DFT results

compound  system  method  remark  segregation energy from a substitutional site in bulk Mo (negative if bound) (most stable site) [eV]
Ga at the Σ7 (321)[$\bar{1}$11] symmetric tilt grain boundary in bcc Mo  one impurity atom per 0.93 nm²  RPBE  the same calculation in r2SCAN missed its lab check  -0.58